compound & space group & method & result \\
\hline
In8IrCe2 & P4/mmm, no. 123 & r2SCAN & electrons per atom (filled shells, Ce 5d) 2.6; band centre from the Fermi level (filled shells, Ce 5d) -2.27 eV; electrons per atom (filled shells, Ce 4f) 1.1; band centre from the Fermi level (filled shells, Ce 4f) -0.44 eV; electrons per atom (filled shells, Ir 5d) 8.1; band centre from the Fermi level (filled shells, Ir 5d) -2.57 eV \\
y-Y2Si2O7 & - & r2SCAN & electrons per atom (filled shells, Y 4d) 1.1; band centre from the valence band top (filled shells, Y 4d) -2.64 eV; electrons per atom (filled shells, Si 3p) 0.9; band centre from the valence band top (filled shells, Si 3p) -3.75 eV; electrons per atom (filled shells, O 2p) 5.1; band centre from the valence band top (filled shells, O 2p) -2.20 eV \\
ZnPdNiHf & F-43m, no. 216 & r2SCAN & electrons per atom (filled shells, Zn 3d) 10; band centre from the Fermi level (filled shells, Zn 3d) -7.28 eV \\
Sr3Sc2TeO9 & P-3m1 & r2SCAN & electrons per atom (filled shells, O 2p) 5.1; band centre from the valence band top (filled shells, O 2p) -2.22 eV \\